Simulation summary

With ωB97M-V/SMD//B3LYP-D4 with no outer waters, we obtain for the [CdCl3(OH)]²⁻ anion in water (tetrahedral geometry, singlet state) a Wiberg bond order of the Cd–Cl bond of 0.20 and a Cd–hydroxido Wiberg BO of 0.20.